At the vdW-DF-cx level, the P6 Sc5 Zr1(010) surface (space group C2/m, No. 12) (slab thickness = 11.1 Å) shows a density of states within about 0.2 eV of the Fermi energy of 0.260 states/eV per atom.
According to DFT-r2SCAN, Mo1 Ni5 (space group P-62m, No. 189) has a density of states within about 0.4 eV of the Fermi energy of 1.095 states/eV per atom.
At the DFT-PBEsol level, Ag1 In3 Ti12 (space group P4/mmm, No. 123) shows a density of states within about 0.4 eV of the Fermi energy of 1.316 states/eV per atom.
According to DFT-PBEsol, the (110) surface of ScAuCuGa (space group F-43m) (8.9 Å film) has a density of states within about 0.2 eV of the Fermi energy of 0.470 states/eV per atom.
At the DFT-r2SCAN level, the W_Co defect in Co3 Si1 (space group P63/mmc, No. 194) (on 1 of 18 sublattice sites) shows a substitution energy of 0.46 eV.
According to DFT-r2SCAN, IrNiCu2Ag3 (space group Cm) has a density of states within about 0.4 eV of the Fermi energy of 0.735 states/eV per atom and a ΔE_mix vs. Cm IrNiCu5 and Cm IrNiAg5 of 70.21 meV per atom.
According to DFT-HSE06, ordered Zr0.25Ti0.75N (space group I4/mmm, No. 139) has a density of states within about 0.2 eV of the Fermi energy of 0.332 states/eV per atom.
At the DFT-r2SCAN level, the V_Ge⁰ defect (9-fold site) in Ge3 O2 Sc4 Y2 (space group I4/mmm, No. 139) (supercell of 33 atoms) shows an avg. 1NN radial relaxation around the defect (+ outward, − inward) of 0.041 Å and a largest host-atom relaxation distance of 0.144 Å.
According to DFT-PBEsol, FeCuSbAsO6 (space group R3) (remark: doubtful: the cell and its end members may not have kept one structure) has a ΔE_mix vs. R3 FeCuAs2O6 and R3 FeCuSb2O6 of 14.21 meV per atom.
At the DFT-r2SCAN level, the V_Al⁰ defect (site 2 of 3) in Al3 In4 P7 (space group R3m, No. 160) (42-atom simulation cell, with respect to the elemental phases) (remark: doubtful: a label or description may not fit the structure that was computed) shows an E_f of 4.77 eV.
At the DFT-r2SCAN level, Ca3 Ga2 Sr3 Zn4 (space group P3m1, No. 156) shows a mass density of 4.045 g/cm3, a mean nearest-neighbour distance of 3.238 Å, a cell length a of 5.327 Å, a length of lattice vector c of 13.10 Å, an avg. distance from Ca to its 8 NNs of 3.266 Å and an avg. distance from Sr to its 8 NNs of 3.266 Å.
According to DFT-PBEsol, the O5 Si2 Zn1(001) surface (space group Cmcm, No. 63) (slab thickness = 4.9 Å) has a surface energy σ of 0.97 J m-2.